DFT results

With HSE06 on r²SCAN geometries, we obtain for an O atom (bonded to 2 In and 2 Ga; 2.51 Å from the defect) at an O vacancy holding one H (charge -1; as H on metal; the missing O was bonded to 1 In and 3 Ga; nearest metals In at 2.0 Å, Ga at 2.1 Å, Ga at 2.2 Å, Ga at 2.4 Å and Ga at 3.2 Å) in amorphous oxide of In and Ga in the atomic ratio 1:2 (remark: such values missed their lab check; a learned potential made the glass; metals trap two of the electrons, and in HSE06 such forms are almost never as stable as charge +1) an electric quadrupole coupling constant C_Q of the O-17 nucleus of 2.43 MHz.
With LAK on r²SCAN geometries, we obtain for an O atom (bonded to 2 In and 1 Ga; 3.47 Å from the defect) at an O vacancy holding one H (charge +1; as H on metal; the missing O was bonded to 1 In and 2 Ga; nearest metals Ga at 1.8 Å, Ga at 2.2 Å, In at 2.3 Å, In at 3.2 Å and Ga at 3.2 Å) in amorphous In-Ga oxide (In:Ga = 3:1) (remark: such values missed their lab check; a learned potential made the glass) an electric quadrupole coupling constant C_Q of the O-17 nucleus of 4.60 MHz.
Calculations on an O atom (bonded to 1 In, 1 Ga and 1 Zn at 1.84 to 2.01 Å) in In-Ga-Zn oxide (amorphous, 1:4:1 metal atomic ratio) (defect-free, quenched sample 1) with HSE06 on r²SCAN geometries (remark: such values missed their lab check; a learned potential made the glass) yield an electric quadrupole coupling constant C_Q of the O-17 nucleus of 5.61 MHz.
With HSE06 on r²SCAN geometries, we obtain for an O atom (bonded to 3 In and 1 Ga; to 2 In and 1 Ga without the defect; 3.14 Å from the defect) at an O vacancy holding two H (charge 0; as one H on metal and a hydroxyl; the missing O was bonded to 3 In; nearest metals In at 2.0 Å, In at 2.1 Å, In at 2.3 Å, Zn at 3.0 Å and Zn at 3.2 Å) in amorphous-phase InGaZnO$_4$ (remark: such values missed their lab check; a learned potential made the glass; it may ionize in a larger cell; includes a lasting rearrangement of the glass) an electric quadrupole coupling constant C_Q of the O-17 nucleus of -1.79 MHz.